r2SCAN+U gives triclinic MnNi2LiO4 in P1 a net moment of 0.75 μB per atom.
PBE predicts that tetragonal Mn3Y4I in I4/mmm has a net moment of 0.00 μB per atom.